First-principles data

At the AM05 level, BNTi2 (space group Cmcm, #63) (-1.5% axial strain in the [010] direction) shows a N(E) within ~0.2 eV of E_F of 0.363 states/eV per atom.
According to vdW-DF-cx, Cu2HgSSe3Sn (space group Cm, #8) (-1% axial strain in the [001] direction) has an average volume per atom of 24.3 Å³ per atom.